r2SCAN gives CaSrF₄ in Pmc2₁ a volume of 13.5 Å³ per atom.

PBE gives Bi₂LiNa₃K₂ in Pn3̄m a formation energy of -0.40 eV per atom.

r2SCAN gives La2Cu9Ga8 in R-3m a calculated band gap of 0.00 eV.

r2SCAN predicts that NiRb₃O₃ in Imm2 has a largest atomic moment of 1.67 μB, a magnetisation of 0.00 T and a lead of parallel spins over the best other order of -4 meV per magnetic atom.

HSE06 gives YNaS₂ in R3̄m a net magnetic moment of 0.00 μB per atom.

DD-r2SCANH predicts that monazite-type CaSO₄ has a calculated band gap of 10.60 eV.

PBE gives InNaK₂F₆ in Fm3̄m a density of 3.30 g/cm³, an energy above competing phases of -13 meV/atom and a cohesive energy of 3.93 eV/atom.

r2SCAN predicts that Mg₃OC₂N₄ in P3̄m1 has a calculated least direct gap of 4.76 eV.